Computed values

With PBEsol, we obtain for Mn3N2 in I4/mmm (+2% biaxial strain in the (001) plane, other dimensions held) (remark: not the ground state) a calculated band gap of 0.00 eV. With PBEsol, we obtain for trigonal AgCu₃Al₆ in P3m1, no. 156 a cell volume per atom of 15.3 A^3/atom. Calculations on tetragonal CoRuCuAl₂ in P4mm, no. 99 with SCAN+rVV10 yield a density of states within about 0.2 eV of the Fermi energy of 0.655 states/eV per atom. Calculations on triclinic SiGe₃N₄O₂ in P1, no. 1 with B1WC yield a calculated lowest direct band-gap energy E_dir of 4.860 eV. Calculations on cubic Ba₂DyBiO₆ in Fm-3m, no. 225 (under an applied pressure of 4 GPa) with PBEsol (remark: doubtful: the average over energy may be far from the value at the Fermi level itself, and can even change the other way) yield a density of states within about 0.2 eV of the Fermi energy of 0.350 states/eV per atom. Calculations on monoclinic TaVS₄ in C2/m, no. 12 with r²SCAN+D3(BJ) yield a cell volume per atom of 18.6 A^3/atom. With revPBE0, we obtain for tetragonal Ag₄SeF₂ in I4/mmm, no. 139 (with the lattice vectors of Ag₄SF₂) a calculated band gap of 2.71 eV. With SevenNet-l3i5+D3(BJ) (machine-learned potential), we obtain for monoclinic Zn₄PbGeO₈ in C2/m, no. 12 a ΔEf of -1.37 eV/atom. With PBEsol, we obtain for monoclinic Ta₂Ru₂SiGe in Pm, no. 6 a cell volume per atom of 14.9 A^3/atom. Calculations on tetragonal InZrN₂ in P4/mmm, no. 123 with PBEsol yield a density of states within about 0.4 eV of the Fermi energy of 0.284 states/eV per atom. With HSE06, we obtain for cubic HgIn₂O₄ in Fd-3m, no. 227 a bulk modulus B of 146 GPa. Calculations on RuIr in P-3m1 (-3% biaxial strain in the (0001) plane) with r²SCAN yield a lattice constant a of 2.642 Å, a lattice constant c of 8.855 Å, a density of 18.20 g/cc, an average nearest-neighbor distance of 2.625 Å, a shortest Ir–X distance (X in the first shell) of 2.642 Å and a first-shell Ir bond distance (max.) of 2.779 Å. With r²SCAN, we obtain for trigonal HfVS₃Te in P3m1, no. 156 a magnetic moment per atom of 0.21 μB per atom. Calculations on monoclinic BaSrBi₄O₈ in Cm, no. 8 with r²SCAN (remark: doubtful: it includes the strain energy of another functional's geometry) yield a ΔEf of -1.87 eV/atom. With SCAN+rVV10, we obtain for rhombohedral CrNiF₆ in R-3, no. 148 (remark: doubtful: it includes the strain energy of another functional's geometry) a ΔEf of -2.61 eV/atom. With vdW-DF2, we obtain for tetragonal Sr₂LuRuO₆ in P4/mmm, no. 123 (remark: not the ground state) a magnetic moment per atom of 0.25 μB per atom. Calculations on ScPdCu3Ni in R3m (+0.5% biaxial strain in the (0001) plane) with MS0 yield a density of states within about 0.2 eV of the Fermi energy of 0.413 states/eV per atom. With rVV10, we obtain for monoclinic C₆H₂F₄O₂ in P2₁/c, no. 14 (under an applied pressure of 1 GPa) (remark: doubtful) a direction-averaged hole mass mh (harmonic mean) of 7.732 m0. With r²SCAN, we obtain for hexagonal BaAu₂ in P6/mmm, no. 191 a bulk modulus B of 51 GPa. With GFN1-xTB (tight binding), we obtain for cubic Pt₇Pd in Fm-3m, no. 225 ((001) in-plane biaxial strain of +1.5%) a ΔE vs. the undeformed cell of 0.831 meV per atom and a mean in-plane stress σ∥ (positive = tensile) of 0.580 GPa. Calculations on triclinic Cr₄SbP₇ in P1, no. 1 (under an applied pressure of 20 GPa) with r²SCAN yield a cell volume per atom of 12.2 A^3/atom. With SCAN+rVV10, we obtain for hexagonal Mn₃Pt in P6₃/mmc, no. 194 a density of states within about 0.2 eV of the Fermi energy of 0.440 states/eV per atom. Calculations on HfPSe in Immm with r²SCAN yield a density of states within about 0.2 eV of the Fermi energy of 0.152 states/eV per atom. Calculations on trigonal magnesium hexafluorostannate (MgSnF₆) in P312, no. 149 with r²SCAN (remark: doubtful) yield a direction-averaged hole mass mh (harmonic mean) of 3.580 m0.